Simulation summary

Within PBEsol on r²SCAN+rVV10 geometries, a shorted capacitor of polar (Pca21) Hf0.5Zr0.5O2 (001) between N-ended TiN(111) electrodes (8 cation planes thick, ordered alloy, rock-salt TiN strained to fit the film, abrupt single-domain model, polarization counted from cubic fluorite, with 1/2 H added for each outermost cation at its top interface, polarized away from the top interface) (remark: the same calculation in HSE06 missed its lab check; an electrode reconstructed) is found to have a Φn (P pointing away from the interface) of 1.78 eV, an electron Schottky barrier height with polarization pointing toward the interface of 3.93 eV, a p-type Schottky barrier with polarisation pointing away from the interface of 2.33 eV and a hole injection barrier at the electrode to which the polarization points of 0.17 eV.
Within r²SCAN+rVV10, a short-circuited Pt(001)/BaTiO3(001)/Pt(001) capacitor with a tetragonal P4mm film (17 cation monolayers, TiO2 terminal planes, fcc Pt electrodes at the film's in-plane lattice, atomically sharp monodomain model, top-interface terminating cations all swapped for Al, P↑ (toward the top interface)) (remark: the same calculation in HSE06 missed its lab check; carriers spilled into the film in r2SCAN+rVV10, so barriers and fields reflect a pinned band edge, not the interface) is found to have a Φn (P pointing away from the interface) of 0.34 eV, an electron Schottky barrier height with polarization pointing toward the interface of -0.24 eV, a p-type Schottky barrier with polarisation pointing away from the interface of 1.87 eV and a hole injection barrier at the electrode to which the polarization points of 2.45 eV.
Within LDA on r²SCAN+rVV10 geometries, a wurtzite-structured Zn0.67Mg0.33O(0001) thin film with tungsten-terminated WN(0001) top and bottom electrodes shorted together (8 cation layers, ordered alloy with the minority cation in zigzag chains, NiAs-structure WN electrodes strained to the film's in-plane lattice, single domain) (remark: the same calculation in HSE06 missed its lab check; an interface reacted; carriers spilled into the film in r2SCAN+rVV10, so barriers and fields reflect a pinned band edge, not the interface) is found to have a Φn (P pointing away from the interface) of -0.68 eV, an electron Schottky barrier height with polarization pointing toward the interface of -0.84 eV, a p-type Schottky barrier with polarisation pointing away from the interface of 2.34 eV and a hole injection barrier at the electrode to which the polarization points of 2.50 eV.
Within PBEsol on r²SCAN+rVV10 geometries, a shorted capacitor of wurtzite Zn0.67Mg0.33O (0001) between Hf-ended HfN(111) electrodes (8 cation planes thick, ordered alloy with zigzag chains of the rarer cation, rock-salt HfN strained to fit the film, single domain) (remark: the same calculation in HSE06 missed its lab check; an interface reacted; carriers spilled into the film in r2SCAN+rVV10, so barriers and fields reflect a pinned band edge, not the interface) is found to have a Φn (P pointing away from the interface) of -0.30 eV, an electron Schottky barrier height with polarization pointing toward the interface of -1.01 eV, a p-type Schottky barrier with polarisation pointing away from the interface of 1.93 eV and a hole injection barrier at the electrode to which the polarization points of 2.65 eV.
Within PBEsol in Quantum ESPRESSO on r²SCAN+rVV10 geometries, a shorted ferroelectric capacitor of (001)-oriented HfO2 (space group Pca2_1) with VO2-terminated SrVO3(001) electrodes (8 cation layers thick, cubic perovskite SrVO3 electrodes strained to the film, abrupt single-domain model, P relative to cubic fluorite) (remark: the same calculation in HSE06 missed its lab check; the electrode is strained by up to 7.2%; an electrode reconstructed; sensitive to spin) is found to have a Φn (P pointing away from the interface) of 2.09 eV, an electron Schottky barrier height with polarization pointing toward the interface of 2.94 eV, a p-type Schottky barrier with polarisation pointing away from the interface of 2.35 eV and a hole injection barrier at the electrode to which the polarization points of 1.51 eV.
Within PBEsol on r²SCAN+rVV10 geometries, a RuAl(110)/Pca2_1-Hf0.5Zr0.5O2(001)/RuAl(110) heterostructure under short-circuit boundary conditions (8 cation planes thick, ordered alloy, CsCl-type RuAl strained to fit the film, abrupt single-domain model, polarization counted from cubic fluorite, with 1/2 O removed for each outermost cation at its top interface, polarized away from the top interface) (remark: the same calculation in HSE06 missed its lab check) is found to have a Φn (P pointing away from the interface) of 1.18 eV, an electron Schottky barrier height with polarization pointing toward the interface of 1.54 eV, a p-type Schottky barrier with polarisation pointing away from the interface of 2.87 eV and a hole injection barrier at the electrode to which the polarization points of 2.51 eV.
Within PBEsol on r²SCAN+rVV10 geometries, a shorted MIM capacitor with Ru(0001) electrodes and a tetragonal (P42/nmc) HfO2(100) dielectric (8 cation planes thick, clamped to the polar phase's lattice, pseudocubic indices, fourfold axis in the plane along the polar phase's long axis, hcp Ru strained to fit the film, abrupt single-domain model) (remark: the same calculation in HSE06 missed its lab check; the electrode is strained by up to 6.4%; the film's middle turned polar) is found to have an electron barrier height averaged over both interfaces of 1.98 eV and an average p-type Schottky barrier height of the two interfaces of 2.35 eV.
a shorted capacitor of wurtzite Al0.67Sc0.33N (0001) on W(110) and under Al(111) (8 cation planes thick, ordered alloy with zigzag chains of the rarer cation, bcc W and fcc Al strained to fit the film, abrupt single-domain model, polarized away from the top interface) was studied in LDA on r²SCAN+rVV10 geometries (remark: the same calculation in HSE06 missed its lab check; an electrode reconstructed), where its Φn (P pointing away from the interface) equals 0.72 eV, its electron Schottky barrier height with polarization pointing toward the interface equals 1.17 eV, its p-type Schottky barrier with polarisation pointing away from the interface equals 2.16 eV and its hole injection barrier at the electrode to which the polarization points equals 1.71 eV.